DFT results

compound  case  functional  remark  C-Si bond length within the adsorbate [Å]  Si-H bond length within the adsorbate [Å]
SiH(CH3)3 on Mo(110) in the presence of preadsorbed acac (2.3 ligands/nm²)  1.75 nm² cell, acac: acetylacetonate  rev-vdW-DF2  the layer has a lower arrangement that the search missed  1.88  1.50